compound  symmetry  system  theory  remark  substitution energy E$_{sub}$ [eV]
BaScO3  Pm-3m  In substituting for Sc, 1 in 8  DFT-PBEsol  -  5.2
Sr$_{2}$Ga$_{3}$  C2/c, monoclinic  Al at the Ga position (site 3 of 3), 1 in 18  DFT-r2SCAN  -  0.5
CsCl-type RuSi  Pm-3m  Na substituting for Si, 1 in 16  MS-PBEl  -  2.3
MgZrIn$_{6}$  P4/mmm, tetragonal  Cu at the Mg position, 1 in 4  DFT-PBEsol  -  0.9
Fe$_{9}$CoPt$_{2}$  P4/mmm, tetragonal  Ag at the Fe position (site 3 of 4), 1 in 18  DFT-r2SCAN  doubtful: it includes the strain energy of another functional's geometry  1.2
Cu2Al3  P-3m1  Rh substituting for Cu, 1 in 18  DFT-PBEsol  -  -2.6
Sc2Se  P63/mmc  Cl substituting for Se, 1 in 8  MS0  -  0.3
Nb14WPt  Cmmm  V substituting for Nb (site 3 of 6), 1 in 28  DFT-r2SCAN  -  0.3
stannite Cu$_{2}$ZnGeTe$_{4}$  -  Co at the Cu position, 1 in 8  DFT-PBEsol  doubtful  0.8
Hf$_{3}$ZrCN$_{3}$  Pm$\bar{3}$m, cubic  O at the N position, 1 in 12  MS-B86bl  -  -1.3
high-pressure clinoenstatite (MgSiO$_{3}$)  -  H at the O position (4-fold site), 1 in 24  DFT-HSE06  -  7.5
stannite-type Cu$_{2}$ZnGeSe$_{4}$  -  Sn at the Cu position, 1 in 8  rMS-RPBEl  doubtful: it includes the strain energy of another functional's geometry  1.6